B2GP-PLYP-D3(BJ)//ωB97X-D3(BJ) run on gas-phase EI fragmentation InClBr + e⁻ → [InBr]⁺ + Cl + 2e⁻ (remark: not checked against measurements) finished: thermodynamic energy threshold E_thr at 0 K = 11.04 eV
B2GP-PLYP-D3(BJ)//ωB97X-D3(BJ) run on the gas-phase ion-pair formation e⁻ + WFCl3 → WCl3⁺ + F⁻ + e⁻ (remark: not checked against measurements; a ground state's spin is unsure) finished: thermodynamic energy threshold E_thr at 0 K = 9.88 eV
PBE0-D3(BJ)//ωB97X-D3(BJ) run on gas-phase ion-pair formation e⁻ + CrMe2 → CrMe⁺ + CH3⁻ + e⁻ (remark: not checked against measurements) finished: thermodynamic energy threshold E_thr at 0 K = 9.37 eV
r²SCAN-D4//ωB97X-D3(BJ) run on the gas-phase dissociative electron attachment e⁻ + NH2Br → NHBr + H⁻ (remark: not checked against measurements) finished: thermodynamic energy threshold E_thr at 0 K = 3.04 eV
CCSD(T)//ωB97X-D3(BJ) run on gas-phase EI fragmentation LaOBr + e⁻ → [LaO]⁺ + Br + 2e⁻ (remark: not checked against measurements) finished: thermodynamic energy threshold E_thr at 0 K = 9.43 eV
B2GP-PLYP-D3(BJ)//ωB97X-D3(BJ) run on gas-phase dissociative ionization e⁻ + GaMe3(PH3) → GaMe2(PH3) + CH3⁺ + 2 e⁻ (remark: not checked against measurements) finished: thermodynamic energy threshold E_thr at 0 K = 12.98 eV
B2GP-PLYP-D3(BJ)//ωB97X-D3(BJ) run on gas-phase dissociative electron attachment e⁻ + IrCp(CO) → IrCp⁻ + CO (remark: not checked against measurements; a ground state's spin is unsure) finished: thermodynamic energy threshold E_thr at 0 K = 1.95 eV
PBE0-D3(BJ)//ωB97X-D3(BJ) run on the gas-phase dissociative ionization e⁻ + Se(CF3)Cl → Se(CF3) + Cl⁺ + 2 e⁻ (remark: not checked against measurements) finished: thermodynamic energy threshold E_thr at 0 K = 15.60 eV
r²SCAN-D4//ωB97X-D3(BJ) run on gas-phase dissociative ionization e⁻ + Co(tBu-dad) → Co⁺ + tBu-dad + 2 e⁻, tBu-dad: 1,4-di-tert-butyl-1,4-diazabutadiene (remark: not checked against measurements; a ground state's spin is unsure) finished: thermodynamic energy threshold E_thr at 0 K = 10.33 eV
r²SCAN-D4//ωB97X-D3(BJ) run on F-loss channel forming SiCl⁻ in DEA to gaseous SiFCl (remark: not checked against measurements) finished: thermodynamic energy threshold E_thr at 0 K = 4.88 eV
PBE0-D3(BJ)//ωB97X-D3(BJ) run on gas-phase dissociative electron attachment e⁻ + SiF2(OtBu) → SiF(OtBu) + F⁻ (remark: not checked against measurements) finished: thermodynamic energy threshold E_thr at 0 K = 1.32 eV
ωB97M-V//ωB97X-D3(BJ) run on dissociative electron attachment to gas-phase V(OH)₃ forming OH⁻ and V(OH)₂ (remark: not checked against measurements) finished: thermodynamic energy threshold E_thr at 0 K = 2.21 eV
ωB97M-V//ωB97X-D3(BJ) run on gas-phase electron-impact dissociative ionization RuH₂(CO)₄ + e⁻ → H⁺ + RuH(CO)₄ + 2e⁻ (remark: not checked against measurements) finished: thermodynamic energy threshold E_thr at 0 K = 16.58 eV
r²SCAN-D4//ωB97X-D3(BJ) run on gas-phase dissociative ionization e⁻ + W(SiMe3)F5 → WF5 + SiMe3⁺ + 2 e⁻ (remark: not checked against measurements) finished: thermodynamic energy threshold E_thr at 0 K = 8.32 eV
ωB97M-V//ωB97X-D3(BJ) run on the gas-phase dissociative ionization e⁻ + MoCl5(OMe2) → MoCl5⁺ + Me2O + 2 e⁻ (remark: not checked against measurements; far from the other functionals) finished: thermodynamic energy threshold E_thr at 0 K = 10.13 eV
B2GP-PLYP-D3(BJ)//ωB97X-D3(BJ) run on gas-phase dissociative ionization e⁻ + BCl(OMe) → B(OMe)⁺ + Cl + 2 e⁻ (remark: not checked against measurements) finished: thermodynamic energy threshold E_thr at 0 K = 11.98 eV